Ru at the Σ5 (210)[001] symmetric tilt grain boundary in fcc Ir, substituting for Ir, 1.21 solute atoms per nm² / r²SCAN (remark: the solute's site lies off the boundary plane) / smallest distance between an ruthenium atom and any iridium atom 2.59 Å / Q_Bader of solute Ru 0.39 e / solute-induced expansion normal to the boundary (relative to the clean boundary) -0.01 Å